Compound & Symmetry & System & Theory & Remark & Result \\
\hline
Al(CH3)2Cp adsorbed on Al/Ni-terminated NiAl(110) & - & - & RPBE//rev-vdW-DF2 & the same calculation in rev-vdW-DF2 missed its lab check & formation energy (against Al(CH3)2Cp(g)) 0.47 eV; ΔE$_f$ (vs. Al(s), CH$_4$(g), H$_2$(g)) 8.29 eV \\
amorphous In2O3 & - & O atom (bonded to 3 In; 2.04 Å from the defect) at interstitial H (charge +1; as a hydroxyl; nearest metals In at 2.6 Å, In at 2.6 Å, In at 2.6 Å, In at 3.1 Å and In at 3.5 Å) & LAK on r²SCAN geometries & such values missed their lab check; a learned potential made the glass & ¹⁷O quadrupolar coupling constant C_Q 4.55 MHz \\
gaseous IrF3Cl & - & name: chlorotrifluoroiridium & binary-encounter-Bethe (BEB) theory on Hartree-Fock orbitals with an ωB97M-V threshold & not checked against measurements; Hartree-Fock's electronic state may differ from DFT's & Maxwellian electron-impact ionization rate coefficient at T$_e$ = 2 eV 5.1e-17 m³/s; Maxwellian electron-impact ionization rate coefficient at T$_e$ = 3 eV 6.4e-16 m³/s; Maxwellian electron-impact ionization rate coefficient at T$_e$ = 5 eV 6.1e-15 m³/s; Maxwellian electron-impact ionization rate coefficient at T$_e$ = 10 eV 4.4e-14 m³/s \\
DB_Si (Ge2O back-bond configuration) near the Si$_{0.75}$Ge$_{0.25}$(001)/SiO$_2$/HfO$_2$ interface (Si$_{0.75}$Ge$_{0.25}$ at the in-plane lattice constant of Si) & - & 0.4 Å into the Si0.75Ge0.25 from interface 4, the lower (001) face of Si0.75Ge0.25 against SiO2, total charge 0, reaction: among the atoms of Si-H + HCl, a step that breaks Si-H, O-H and Hf-Cl and forms Si-Cl and H-H & r²SCAN + harmonic transition-state theory & one path at one site in one model; a more direct path may be much lower; the products have a lower arrangement; only H's modes are counted, with one too many at the saddle; no tunnelling; not checked against measurements & ratio of reverse rate constants for H and D, k$_r$(H)/k$_r$(D), at 125 °C 1.1; ratio of reverse rate constants for H and D, k$_r$(H)/k$_r$(D), at 400 °C 1.0 \\
interstitial O in an amorphous HfO$_2$ stack with W(110) electrodes on both sides and 6.2 extra O per nm² & - & 3.4 Å inside the electrode from interface 1, 8.8×10¹³ per cm² & GGA-PBEsol & one site in one model; includes a wider rearrangement of the stack; only its sign was checked against measurements & electron injection barrier shift (positive = EWF increase) -0.02 eV \\
β-Si$_3$N$_4$ & P6$_3$/m & sulfur–vacancy pair moving on the nitrogen sublattice, path: the lowest for long-range travel, charge +2 & r²SCAN & a rival form or path lies close; not checked against measurements & lowest principal value of the migration dipole tensor, P$_{saddle}$ − ⟨P$_{ground}$⟩ with the ground state averaged over its orientations (positive when it dilates the lattice) -12.9 eV; ΔP$_2$ (ΔP$_1$ ≤ ΔP$_2$ ≤ ΔP$_3$), principal values of the saddle-point elastic dipole minus the orientation-averaged ground-state dipole, positive = expansive -6.8 eV; max. principal value of the migration dipole tensor, transition state minus orientational average of the ground state (> 0 for expansion) 30.3 eV \\
Ir & Fm$\bar{3}$m & bound vacancy–oxygen pair, vacancies in equilibrium, under 1 bar each of H2O and H2, if no compound forms & r²SCAN & not checked against measurements & common logarithm of the equilibrium O-to-host atom ratio in solid solution at 100 °C -57.7; common logarithm of the equilibrium O-to-host atom ratio in solid solution at 400 °C -32.6; common logarithm of the equilibrium O-to-host atom ratio in solid solution at 800 °C -20.8 \\
Si–Si bond scission by OH⁻ in water for the silicon model cluster Si(OH)$_3$–SiH$_3$ & - & 4 further explicit waters, etchant at 1 mol/L, associative path & r²SCAN-D4/SMD//B3LYP-D4 & this method missed its lab check; the change with temperature is unreliable & log10 of the pseudo-first-order Eyring rate constant per bond in s⁻¹ at 80 °C and 1 mol/L etchant 4.4 \\
InGaZnO$_4$ (amorphous) & - & H atom (neighbours In at 1.87 Å (which has 5 O), Ga at 1.87 Å (4 O); nearest O at 2.49 and 2.68 Å) at interstitial H (charge -1; as H on metal; nearest metals Ga at 1.9 Å, In at 1.9 Å, Ga at 3.2 Å, Ga at 3.2 Å and Ga at 3.4 Å) & LAK on r²SCAN geometries & such values missed their lab check, which had only other elements; a learned potential made the glass; usually not the lowest form at this charge; includes a lasting rearrangement of the glass & ²H QCC (C_Q) 0.054 MHz; quadrupole asymmetry parameter η 0.22 \\
amorphous In-Ga-Zn oxide (In:Ga:Zn = 10:1:1) & - & O atom (bonded to 3 In and 1 Zn; 3.05 Å from the defect) at an O vacancy holding one H (charge -1; as H on metal; the missing O was bonded to 3 In; nearest metals Ga at 1.6 Å, In at 2.1 Å, In at 2.1 Å, In at 2.2 Å and In at 3.9 Å) & r²SCAN & not checked against measurements; a learned potential made the glass; it may ionize in a larger cell; metals trap two of the electrons, and in HSE06 such forms are almost never as stable as charge +1; without the cell's charged background, about 0.2 eV higher per unit of positive charge; with the core hole its sign may differ & initial-state ΔBE(O 1s) vs. the O mean in the defect-free film 0.10 eV; initial-state ΔBE(O 1s) vs. the same atom without the defect -0.01 eV \\
α-BeO & - & point defect Zn$_{Be}$ & DD-RSH-CAM & - & lower limit of the stable charge states -2 e \\
polar orthorhombic (Pca21) HfO2 with Sb on 18.8% of the cation sites and compensating vacancies on 4.69% of the O sites & - & stress-free, one quasi-random Hf26Sb6O61 cell & r²SCAN+rVV10 & not checked against measurements & average high-frequency dielectric constant ε$_∞$ 5.03 \\